Calculations on Ba3Au2In3 in Cmcm with r2SCAN meta-GGA yield a L* value of 73, a CIELAB a* (+ red, − green) of 3, a CIE b* of 0.00 and a C* (CIELAB color) of 3.
Calculations on HfZr4Zn in P4/mmm, #123 with r2SCAN meta-GGA yield an elastic stiffness constant C11 of 135 GPa, an elastic stiffness constant C12 of 48.2 GPa, an elastic stiffness constant C13 of 93.7 GPa, an elastic stiffness constant C33 of 113 GPa, an elastic stiffness constant C44 of 60.5 GPa and an elastic stiffness constant C66 of 30.8 GPa.
With r2SCAN meta-GGA, we obtain for BaPd2Pt in R-3m a DOS at EF with SOC of 0.68 per eV per atom.
Calculations on Cr3FeB2 in Fmm2, #42 with r2SCAN meta-GGA yield an elastic stiffness constant C11 of 422 GPa, an elastic stiffness constant C12 of 128 GPa, an elastic stiffness constant C13 of 160 GPa, an elastic stiffness constant C22 of 503 GPa, an elastic stiffness constant C23 of 101 GPa and an elastic stiffness constant C33 of 547 GPa.